DFT results

PbZnTe2 in P4/mmm by GGA-PBEsol -> ΔH<sub>f</sub> 0.02 eV per atom
rhombohedral Ga<sub>5</sub>B<sub>2</sub>P<sub>4</sub>Sb<sub>3</sub> in R3m, No. 160 by GGA-PBEsol -> theoretical bandgap energy 0.00 eV
trigonal AlGa<sub>5</sub>N<sub>3</sub>As<sub>3</sub> in P3m1, No. 156 by DFT-LDA -> density of states N(E) averaged over approximately E<sub>F</sub> ± 0.4 eV 0.116 states/eV per atom
rhombohedral Sb<sub>3</sub>AsS<sub>3</sub> in R-3m, No. 166 by r2SCAN+D3(BJ) -> atomic volume 25.0 A^3/atom
rhombohedral YbOCl in R-3m, No. 166 by LAK -> electron effective mass 1.28 m0
monoclinic Rh<sub>8</sub>RuOs in P2/m, No. 10, (100) biaxial strain, ε = -3% by HSE -> theoretical bandgap energy 0.00 eV
Ti2Zr2CN3 in R-3m by vdW-DF-cx -> ΔH<sub>f</sub> -1.69 eV per atom
La3Pt2Ge2 in Immm by PET-OMat-S (machine-learned potential) -> softest optical mode frequency at q = 0 (negative if unstable) 27.62 cm⁻¹
NaHgSe in C2/m by MACE-MPA-0 (machine-learned potential) (remark: doubtful: it relaxed to a cell whose proportions differ from the given one's by over 8%; without LO-TO splitting) -> ω<sub>max</sub>(Γ) 229 cm⁻¹
trigonal Hf<sub>5</sub>Ta<sub>4</sub> in P-3m1, No. 164 by r²SCAN (remark: without LO-TO splitting) -> ω<sub>max</sub>(Γ) 168 cm⁻¹
tetragonal K<sub>2</sub>RbP in P4/mmm, No. 123, P4/mmm configuration, 33% heteroatomic pairs by SevenNet-l3i5 (machine-learned potential) -> atomic volume 48.0 A^3/atom
tetragonal ordered Zn<sub>0.2</sub>Hg<sub>0.8</sub>Se<sub>0.4</sub>Te<sub>0.6</sub> in I-4m2, No. 119, cell parameters taken from CdHg<sub>4</sub>Se<sub>2</sub>Te<sub>3</sub> by SG4 -> theoretical bandgap energy 0.00 eV